VNi$_3$Se$_4$ (space group #215), Pt$_\text{Ni}$ defect, sublattice concentration 1/12
functional: r2SCAN
remark: doubtful: it includes the strain energy of another functional's geometry
energy of substitution: 0.33 eV

Mg$_3$Cd$_2$HgS$_6$ (space group #8), Cu$_\text{Cd}$ defect (site 2 of 2), sublattice concentration 1/6
functional: r2SCAN
energy of substitution: 1.85 eV

KRhTe2 (space group P-3m1), Ir substituting for Rh, 1 in 9
functional: optB88-vdW
remark: doubtful: it includes the strain energy of another functional's geometry
energy of substitution: 0.63 eV

Zr$_2$NiGe$_2$ (space group #12), Cu$_\text{Ni}$ defect, sublattice concentration 1/6
functional: optB86b-vdW
remark: doubtful: it includes the strain energy of another functional's geometry
energy of substitution: 0.71 eV

1T-TiS2 (space group P-3m1), Ru substituting for Ti, 1 in 9
functional: PBEsol
remark: doubtful: it includes the strain energy of another functional's geometry
energy of substitution: 3.25 eV

Ti$_4$GaGeN$_2$ (space group #187), Zn$_\text{Ga}$ defect, sublattice concentration 1/4
functional: HSE06
energy of substitution: 0.65 eV

Cu$_2$CdSiSe$_4$ (space group #31), Hg$_\text{Cd}$ defect, sublattice concentration 1/4
functional: HSE06
remark: doubtful: it includes the strain energy of another functional's geometry
energy of substitution: 0.89 eV

Cd$_3$Zn$_4$Se$_7$ (space group #146), Cu$_\text{Cd}$ defect, sublattice concentration 1/6
functional: PBEsol
energy of substitution: 1.43 eV